Computed values

Task: estimate the HSE06 result for a neutral interstitial N atom in Ca₂MnPt₄Ga₃ in P4̄m2 (vs. pure elements, 30 atoms/cell) (remark: doubtful: it includes the strain energy of another functional's geometry).
Answer: ΔEf 1.56 eV